DFT results

At the r²SCAN+rVV10 level, neutral Va_Bi in Bi2CuTi4 [C2/c, No. 15] (28-atom cell) shows a DOS near EF (about ±0.4 eV) of 1.241 states/eV per atom.
At the HSE06+D3(BJ) level, Bi_Pt (site 1 of 2) in Pt3VS8 [P-3m1, No. 164] (1 in 9) shows a DOS near EF (about ±0.4 eV) of 0.147 states/eV per atom, a spin polarization near EF of 68.74 % and a maximum site-projected spin moment of 1.206 μB.
According to DFT-PBEsol, neutral Si_Mg in Al3RhMg3Si2 [P31m, No. 157] (54-atom cell) has a DOS near EF (about ±0.4 eV) of 0.321 states/eV per atom.
According to DFT-r2SCAN, AlB3N3As [Pm, No. 6] has a DOS near EF (about ±0.4 eV) of 0.143 states/eV per atom.
At the DFT-PBEsol level, neutral Va_Mg in NiRhMg4 [I422, No. 97] (24-atom cell) shows a DOS near EF (about ±0.4 eV) of 0.512 states/eV per atom.
At the TM level, Hf3Se [Cmcm] shows a DOS near EF (about ±0.4 eV) of 0.656 states/eV per atom.
At the DFT-PBEsol level, Hf3Zr3FeBi2 [P-62m] shows a DOS near EF (about ±0.4 eV) of 0.911 states/eV per atom, a modulus of rigidity (Hill average) of 62.63 GPa, an E_VRH of 159.4 GPa, an elastic constant C11 of 193.5 GPa, an elastic constant C12 of 91.46 GPa and an elastic constant C13 of 76.35 GPa.
At the DFT-PBEsol level, neutral Va_Cu (10-fold site) in Cu12Sr [C2/m, No. 12] (26-atom cell) shows a DOS near EF (about ±0.4 eV) of 0.332 states/eV per atom.
At the DFT-HSE06 level, bismuth substituting for aluminum in Nb2AlC MAX phase (1 in 8) shows a DOS near EF (about ±0.4 eV) of 0.308 states/eV per atom.
At the DFT-r2SCAN level, neutral H_i in GaPdO2 [P6_3/mmc, No. 194] (32-atom cell) shows a DOS near EF (about ±0.4 eV) of 0.152 states/eV per atom.
According to r²SCAN+SOC, As substituting for Sb in Ca6NiSb2 [P-62m] (1 in 12) has a DOS near EF (about ±0.4 eV) of 0.550 states/eV per atom.
At the r²SCAN+SOC level, neutral H_i in PdBe12 [I4/mmm, No. 139] (52-atom cell) shows a DOS near EF (about ±0.4 eV) of 0.144 states/eV per atom.
At the DFT-r2SCAN level, Rb substituting for Ba in Ba3SrAs [R-3m] (1 in 21) shows a DOS near EF (about ±0.4 eV) of 1.006 states/eV per atom.
According to DFT-PBEsol, AlIn3N2P2 [Cm, No. 8] (remark: doubtful: it relaxed to a cell whose proportions differ from the given one's by over 8%) has a DOS near EF (about ±0.4 eV) of 0.089 states/eV per atom.
According to DFT-PBEsol, SnAl8Sr9Si18 [C2/m, No. 12] (close pair) has a DOS near EF (about ±0.4 eV) of 0.242 states/eV per atom and a pair interaction energy E_int (negative values indicate attraction) of 0.049 eV.
According to LAK, Pt2W [C2/m, No. 12] has a DOS near EF (about ±0.4 eV) of 0.478 states/eV per atom.
According to DFT (LDA), SnGe3C6 [R3m, No. 160] has a DOS near EF (about ±0.4 eV) of 0.165 states/eV per atom.
At the r²SCAN+SOC level, I substituting for S (next to 2 Mo and 1 Ta) in a sheet of TaMoS2Se2 (1 in 12) shows a DOS near EF (about ±0.4 eV) of 0.376 states/eV per atom.
At the DFT-r2SCAN level, NbZrSb [I4/mmm, No. 139] shows a DOS near EF (about ±0.4 eV) of 0.502 states/eV per atom.
According to DFT-PBEsol, neutral H_i in Cu11NiLa [P-1, No. 2] (26-atom cell) has a DOS near EF (about ±0.4 eV) of 0.366 states/eV per atom.
According to DFT-HSE06, Cu substituting for Rh in NbRhCo2 [P4/mmm] (1 in 8) (remark: doubtful: the cells may differ in a second way, such as a distortion that only some of them made, so their differences needn't come from the stated change) has a DOS near EF (about ±0.4 eV) of 0.393 states/eV per atom.
At the mBEEF level, TaGe2 [P3212] shows a DOS near EF (about ±0.4 eV) of 0.323 states/eV per atom.
At the DFT (LDA) level, Ta4AlC3 [P63/mmc] shows a DOS near EF (about ±0.4 eV) of 0.295 states/eV per atom.
At the DFT-HSE06 level, Hf substituting for Al in B2 NiAl [Pm-3m] (6.25% Hf) shows a DOS near EF (about ±0.4 eV) of 0.302 states/eV per atom.
At the HSE12s level, neutral Va_Ag in AgYMg2 [F-43m, No. 216] (32-atom cell) shows a DOS near EF (about ±0.4 eV) of 0.509 states/eV per atom.
At the HISS level, Al2V [Fddd, No. 70] shows a DOS near EF (about ±0.4 eV) of 0.257 states/eV per atom.
At the DFT-PBEsol level, Ga_Si in ThSi2-type YSi2 (1 in 36) shows a DOS near EF (about ±0.4 eV) of 0.423 states/eV per atom.
According to HSE12, Ti_Hf in Pd4Pt3Hf [C2/m, No. 12] (1 in 4) has a DOS near EF (about ±0.4 eV) of 0.459 states/eV per atom.
At the DFT-r2SCAN level, Co_Ni in NiTi3 [Pm-3n, No. 223] (1 in 8) shows a DOS near EF (about ±0.4 eV) of 1.250 states/eV per atom.
According to DFT-PBEsol, Bi_Sb (site 3 of 4) in Ni3La4Sb8 [P-4m2, No. 115] (12.5% Bi) has a DOS near EF (about ±0.4 eV) of 0.590 states/eV per atom.
At the DFT-r2SCAN level, Mo_Ta (site 1 of 3) in InTa5 [C2/m, No. 12] (1 in 20) shows a DOS near EF (about ±0.4 eV) of 0.795 states/eV per atom.
At the DFT-r2SCAN level, Zn_Ga (5-fold site) in Ga3AuPd4Sr2 [P-4m2, No. 115] (16.7% Zn) shows a DOS near EF (about ±0.4 eV) of 0.424 states/eV per atom.